According to LDA, monoclinic NbMoS₄ in Cm has a mean density of states in a window of roughly ±0.2 eV centred on EF of 0.492 states/eV per atom. According to r2SCAN+rVV10, TaS2 in R-3m has a mean density of states in a window of roughly ±0.2 eV centred on EF of 0.490 states/eV per atom. At the r²SCAN level, α-ZrSi shows a mean density of states in a window of roughly ±0.2 eV centred on EF of 0.237 states/eV per atom. At the GGA-PBE level, a (100)-oriented orthorhombic HfPtGe₂ surface in Pmn2₁ (7.7 Å thin film) shows a mean density of states in a window of roughly ±0.2 eV centred on EF of 0.644 states/eV per atom. According to r²SCAN, the (11-20) surface of HfWN2 in P-6m2 (8.7 Å film) has a mean density of states in a window of roughly ±0.2 eV centred on EF of 0.459 states/eV per atom. According to r²SCAN, tetragonal PtPdSi in I4̄m2 (remark: doubtful) has a mean density of states in a window of roughly ±0.2 eV centred on EF of 0.428 states/eV per atom and an average band velocity magnitude at EF of 6.967 10⁵ m/s. According to MS2, a (110)-oriented B2 CoGa surface in Pm3̄m (12.2 Å thin film) has a mean density of states in a window of roughly ±0.2 eV centred on EF of 0.482 states/eV per atom. According to PW91, SnGe in P63/mmc (remark: doubtful) has a mean density of states in a window of roughly ±0.2 eV centred on EF of 0.496 states/eV per atom. At the SCC-DFTB (tight binding) level, a (111)-oriented fcc Ag surface (4.8 Å thin film) shows a mean density of states in a window of roughly ±0.2 eV centred on EF of 0.348 states/eV per atom. At the GGA-PBEsol level, a (100)-oriented tetragonal LaSbTe surface in P4/nmm (10.9 Å thin film) shows a mean density of states in a window of roughly ±0.2 eV centred on EF of 0.447 states/eV per atom. According to vdW-DF2, a (112̄0)-oriented trigonal TiCoNi₂Al₂ surface in P3m1 (8.2 Å thin film) has a mean density of states in a window of roughly ±0.2 eV centred on EF of 0.753 states/eV per atom. According to GGA-PBEsol, a (112̄0)-oriented hexagonal BaSi₂ surface in P6/mmm (16.4 Å thin film) has a mean density of states in a window of roughly ±0.2 eV centred on EF of 0.433 states/eV per atom. According to GGA-PBE, a (110)-oriented film of W (approx. thickness 11 Å, Fe instead of the outermost W) has a mean density of states in a window of roughly ±0.2 eV centred on EF of 0.870 states/eV per atom, a spin polarization around the Fermi energy of -8.99 % and a largest local magnetic moment (spin contribution) of 2.514 Bohr magnetons. According to GGA-PBE, a (111)-oriented film of Pd (approx. thickness 9 Å, Co instead of the outermost Pd) has a mean density of states in a window of roughly ±0.2 eV centred on EF of 1.372 states/eV per atom, a spin polarization around the Fermi energy of -78.67 % and a largest local magnetic moment (spin contribution) of 2.021 Bohr magnetons. At the r²SCAN level, a free-standing 2D crystal of monoclinic NbWMo₂S₈ in Pm (2-layer-thick film) shows a mean density of states in a window of roughly ±0.2 eV centred on EF of 0.290 states/eV per atom. At the GGA-PBE level, a (100)-oriented film of PtPd (≈9-Å-thick layer, film plane {111} in the underlying cubic frame) shows a mean density of states in a window of roughly ±0.2 eV centred on EF of 2.142 states/eV per atom. At the optB86b-vdW level, the (11-20) surface of FeNiTe2 in P-3m1 (7.8 Å film) (remark: doubtful) shows a mean density of states in a window of roughly ±0.2 eV centred on EF of 0.857 states/eV per atom. According to LDA, a (100)-oriented tetragonal BaCuNiAs₂ surface in I4̄m2 (4.2 Å thin film) has a mean density of states in a window of roughly ±0.2 eV centred on EF of 0.601 states/eV per atom. According to r²SCAN, tetragonal Ti₂NbN₃ in I4/mmm has a mean density of states in a window of roughly ±0.2 eV centred on EF of 0.410 states/eV per atom. At the vdW-DF-cx level, a (001)-oriented orthorhombic FeCo₂ surface in Cmcm (6.1 Å thin film) shows a mean density of states in a window of roughly ±0.2 eV centred on EF of 1.205 states/eV per atom, a spin polarization around the Fermi energy of -60.49 % and a largest local magnetic moment (spin contribution) of 2.678 Bohr magnetons. At the GGA-PBEsol level, a (001)-oriented rocksalt LuS surface in Fm3̄m (10.6 Å thin film) (remark: doubtful: the k-mesh, or the interpolation on it, may be too coarse) shows a mean density of states in a window of roughly ±0.2 eV centred on EF of 0.458 states/eV per atom. At the r²SCAN level, a (100)-oriented tetragonal Rb₂PdAgF₆ surface in I4/mmm (6.1 Å thin film) shows a mean density of states in a window of roughly ±0.2 eV centred on EF of 0.389 states/eV per atom. According to PW91, hexagonal GeTe in P6₃/mmc (remark: doubtful) has a mean density of states in a window of roughly ±0.2 eV centred on EF of 0.125 states/eV per atom. At the r²SCAN level, a (101)-oriented tetragonal Cu₂TlSe₂ surface in I4/mmm (3.7 Å thin film) (remark: doubtful) shows a mean density of states in a window of roughly ±0.2 eV centred on EF of 0.201 states/eV per atom.